Simulation summary

With DFT-PBEsol, we obtain for H3 Mo2 Re2(100) (space group Pbam, orthorhombic) a surface energy σ of 2.53 J m⁻².
With r2SCAN+U, we obtain for Ca1 Mn3 O12 Tc4 (space group Im-3, cubic) a magnetization M of 0.00 Bohr magnetons per atom.
Calculations on Ba13 S3 Se9 (space group R3, rhombohedral) with r2SCANh yield a magnetization M of 0.00 Bohr magnetons per atom.
With DFT-r2SCAN, we obtain for Nb2Fe (space group Cmcm) an average volume per atom of 15.8 Å3/atom.
Calculations on F3 H1 O3 Si2 (space group P3, trigonal) with DFT-HSE06 yield a calculated smallest direct gap of 8.50 eV.
With DFT-r2SCAN, we obtain for Al1 N1 Ti1 (space group I41md, tetragonal) a magnetization M of 0.00 Bohr magnetons per atom.
Calculations on Re(NH3)2O(OH)2·2H2O (space group P-1) with HSE06+D3 yield an average volume per atom of 7.9 Å3/atom.
Calculations on O6 Os2 Pb1 (space group P-31m, trigonal) with DFT-HSE06 yield a calculated band gap of 2.20 eV.
Calculations on Ir5 Mn3 (space group Cmmm, orthorhombic) with r2SCAN with spin-orbit coupling, self-consistent yield a self-consistent r2SCAN magnetocrystalline anisotropy constant K of 4.02 MJ/m³ and a self-consistent r2SCAN magnetic anisotropy energy per magnetic atom of 0.922 meV.
Calculations on Bi2 Ca1 Se3 Te1 (space group Pnma, orthorhombic) with DFT-r2SCAN yield a formation energy of -0.84 eV per atom.
Calculations on silver aluminum oxide (space group P2/m, monoclinic) with DFT-r2SCAN yield a bulk modulus B_0 of 77 GPa.
Calculations on B3 N5 Sc2 (space group P21, monoclinic) with DFT-r2SCAN yield an energy relative to competing phases of 79 meV per atom.